DFT results

According to r2SCAN+SOC, a neutral tin vacancy in Ba₃Au₉Sn₂ (C2/m) (28-atom supercell, referenced to the pure elements) (remark: doubtful: it includes the strain energy of another functional's geometry) has a ΔEf of 0.95 eV.

At the AM05 level, a neutral zinc vacancy in LaZnGa₃ (P1̄) (30-atom supercell, referenced to the pure elements) (remark: doubtful: it includes the strain energy of another functional's geometry) shows a ΔEf of 0.82 eV.

At the GAM level, a neutral calcium vacancy in CaLa₂SbN (P4/mmm) (30-atom supercell, referenced to the pure elements) (remark: doubtful: it includes the strain energy of another functional's geometry) shows a ΔEf of -0.18 eV.

According to HSE06 hybrid DFT, a neutral S vacancy (next to 2 Mo and 1 Ta) in a sheet of TaMo2S6 (27-atom cell, from the pure elements) (remark: doubtful: it includes the strain energy of another functional's geometry) has a ΔEf of 2.83 eV.